{"compound": "AgCuCdSiTe4", "space_group": "I-4", "method": "a search for surface states (r2SCAN)", "remark": "may differ on a face or cut of like energy", "calculated extension of empty surface states into the gap from the conduction band edge [eV]": 0.00, "calculated extension of filled surface states into the gap from the valence band edge [eV]": 0.00, "calculated energy range of the band gap covered by surface states [eV]": 0.00}
{"compound": "intermetallic Sr2Pd5Zn4", "space_group": "Fmmm", "method": "DFT-r2SCAN", "theoretical density [g/cm3]": 7.51, "energy relative to competing phases [meV/atom]": 34, "cohesive energy (E_coh) [eV/atom]": 3.33, "density of states at the Fermi level [per eV per atom]": 0.35}
{"compound": "YAu3(NO2)4(NO3)16", "space_group": "P-1", "method": "HSE06+D3", "magnetic moment [μ_B/atom]": 0.00}
{"compound": "B2Te3", "space_group": "Imm2", "system": "NM calculation", "method": "r2SCAN+rVV10", "theoretical density [g/cm3]": 5.99, "cohesive energy (E_coh) [eV/atom]": 3.73, "density of states at the Fermi level [per eV per atom]": 0.088}
{"compound": "Ca2SF2", "space_group": "P-3m1", "method": "DFT-r2SCAN", "theoretical density [g/cm3]": 2.89, "energy relative to competing phases [meV/atom]": 35, "cohesive energy (E_coh) [eV/atom]": 5.27}
{"compound": "palladium sulfide Pd16S7", "space_group": "I-43m", "system": "(211) surface", "method": "RPBE", "surface energy per unit area [J m-2]": 0.67}
{"compound": "Mn5Fe", "space_group": "Cmmm", "system": "(010) surface", "method": "DFT-r2SCAN", "remark": "on (010), next to Mn", "E_ads(dissociated H2O, adjacent fragments, r2SCAN) [eV]": -1.99}
{"compound": "SrTiGeO5", "space_group": "P21/c", "method": "r2SCAN+rVV10", "shear modulus G [GPa]": 37, "elastic modulus (E) [GPa]": 100}
{"compound": "MgSb2Te4", "space_group": "R-3m", "method": "HSE06+D3", "calculated Eg^dir [eV]": 0.55, "calculated energy gap including spin-orbit interaction [eV]": 0.16, "theoretical density [g/cm3]": 6.39, "energy relative to competing phases [meV/atom]": 14}
{"compound": "Pb24Ti7SiO40", "space_group": "P1", "method": "r2SCANh", "calculated electronic band gap [eV]": 3.59}
{"compound": "intermetallic Ta2Pd9Ag", "space_group": "I4/mmm", "method": "DFT-r2SCAN", "cell volume per atom [Å3/atom]": 15.3}
{"compound": "sodium sulfite", "space_group": "P-3", "method": "DFT-HSE06", "magnetic moment [μ_B/atom]": 0.00}
{"compound": "calcium tin telluride Ca3SnTe4", "space_group": "P4/mmm", "method": "DFT-r2SCAN", "shear modulus G [GPa]": 26, "elastic modulus (E) [GPa]": 64}
{"compound": "RbBiClF3", "space_group": "Pbca", "method": "DFT-r2SCAN", "stabilisation energy of the self-trapped hole relative to the delocalised hole [eV]": 1.39, "single-particle level of the hole polaron measured from the VBM [eV]": 3.30, "self-trapped hole (STH) migration energy [eV]": 0.582}
{"compound": "calcium titanium oxide Ca4Ti3O10", "space_group": "Pbca", "method": "DFT-r2SCAN", "bulk modulus K [GPa]": 166}
{"compound": "MgAl2GeN4", "space_group": "I-42m", "method": "DFT-r2SCAN", "minimum anti-site pair energy [eV]": 0.44}